silanol-terminated SiO2(101) in the α-cristobalite structure, αOH = 4.9 OH/nm² (single silanols only), reaction O-HfCl3* + AcOH → O-HfCl2(OAc)* + HCl (co-reactant's ligand exchange; following O-H* + HfCl4 → O-HfCl3* + HCl; the grafted Hf is bonded to one O and one OH of the surface), 1.63 nm² surface cell by r2SCAN+rVV10 → change in zero-point energy on adsorption, before reaction 0.04 eV, ZPE contribution to the overall reaction energy, with reactants and products both at infinite separation -0.13 eV
La2O3 with an amorphous structure, reaction La-O + H2O → La-OH + H-O of one molecule with one La-O bond, at one 2.45 Å bond picked for a low transition state, with the attacked La bonded to 6 O, and the leaving O to 4 La at angles of 91°, 102° and 152° to the bond, in the product by r2SCAN+rVV10 (remark: a learned potential made the glass; other bonds change too; the attacked bond doesn't fully break) → q_Bader(attacked La) 2.13 e, leaving O Bader charge -1.40 e, Bader charge on the O atom of the molecule -1.37 e, q_Bader(transferred H) 0.62 e
cristobalite-like GeSe2 [I-42d], Ru on Ge's site by r2SCAN+rVV10 → distance between Ru and its nearest neighbor Se in the +1 charge state 2.31 Å, Ru dopant offset from the lattice site at q = +1 0.02 Å, distance between Ru and its nearest neighbor Se in the 0 charge state 2.33 Å, Ru dopant offset from the lattice site at q = 0 0.01 Å, distance between Ru and its nearest neighbor Se in the -1 charge state 2.34 Å, Ru dopant offset from the lattice site at q = -1 0.23 Å
CoSi2 [Fm-3m], added Si atom, having taken the site of one Co, which it pushed off by RPBE + defect scattering theory (remark: not checked against measurements; less reliable, as a host atom has left its site) → specific residual resistivity (dilute limit) 15.2 μΩ cm per at.%
wurtzite gallium mononitride, Ga-site Fe complexed with N-site F, charge +2, spin 5/2, about Cs symmetry, nucleus: Ga with 4 N at 1.93 to 1.97 Å, 3.1 Å from the atom with the most spin, mean of 2 alike by DFT-HSE06 (remark: the isotropic part lacks core polarization) → ⁶⁹Ga principal hyperfine coupling constant (smallest in magnitude) 3.11 MHz, gallium-69 hyperfine parameter along the principal axis of second-strongest coupling 3.81 MHz, gallium-69 hyperfine parameter along the principal axis of strongest coupling 6.85 MHz
near-interface C dangling bond backed by three Si, SiO2 on the polar faces of 4H-SiC, model 3, 0.8 Å into the 4H-SiC from interface 2, the C face, (000-1), of 4H-SiC against SiO2, total charge 0, reaction: C• + H2 → C-H + H by HISS (remark: one path at one site in one model; the same calculation in HSE06 missed its lab check) → initial-state energy relative to the isolated neutral dangling bond and gas-phase H2 0.20 eV, energy of the transition state with respect to the neutral dangling bond plus free H2 0.50 eV, relative energy of the final state (zero: separated neutral dangling bond and H2 gas molecule) 0.13 eV, ΔE(∞), reactants and products each at infinite separation 0.00 eV
In-Ga-Zn oxide (amorphous, 1:4:1 metal atomic ratio), Ga atom (bonded to 4 O; 3.42 Å from the defect) at interstitial H (charge -1; as H on metal; nearest metals Ga at 1.6 Å, Ga at 2.1 Å, In at 3.1 Å, Ga at 3.3 Å and Ga at 3.4 Å) by HSE06 on r2SCAN geometries (remark: such values missed their lab check; a learned potential made the glass; usually not the lowest form at this charge; includes a lasting rearrangement of the glass; the sign means little, as η is near 1) → ⁷¹Ga C_Q -20.1 MHz
niobium diboride [P6/mmm, #191], Ni_i diffusion by optB86b-vdW on r2SCAN geometries (remark: not checked against measurements) → Em in the (001) plane 2.31 eV, 3D migration barrier 2.51 eV, dissolution energy of Ni at the rate-limiting saddle point (reference: bulk nickel) 6.85 eV, energy cost of the true interstitial over the most stable form, where it replaces a host atom on its site 2.12 eV, diffusion barrier between interstitial sites, excluding paths that rest on a host atom's site 0.20 eV
dinickel silicide [Pnma, #62], vacancy-mediated vanadium diffusion, replacing nickel, paired with a nickel vacancy, b the shortest and c the longest axis by PBEsol on r2SCAN geometries (remark: the same calculation in r2SCAN missed its lab check) → extrinsic diffusion activation energy (fixed vacancy concentration) 1.44 eV
Ga7AlAs8 [F-43m], Si on Al's site, an ordered alloy by DFT-r2SCAN → Q_Bader(Si), q = +1 1.18 e
α-Al2O3 [R-3c], C on Al's site next to Ga on Al's site, in its lowest form at each charge by DFT-r2SCAN (remark: not checked against measurements) → relaxation volume for q = +2, EF at the VBM 6.2 Å^3, relaxation volume in charge state +2 with the Fermi level at the conduction band minimum 22.1 Å^3
pristine p(2×2)-reconstructed Ge(100) with buckled dimers, C atom (bonded to H, 2 C and Pt) of intact adsorbed Pt(MeCp)Me3, surface concentration Γ = 0.78 nm⁻² by r2SCAN+rVV10 (remark: partly dissociated, with a bond stretched by over 18%; at best metastable, as a reacted form is lower) → d(C–H) 1.08 Å, lower end of the C–C bond-length range 1.38 Å, d_max(C–C) 1.47 Å, d(C–Pt) 2.49 Å, Δz above the uppermost heavy atom of the adsorbate-free surface 2.8 Å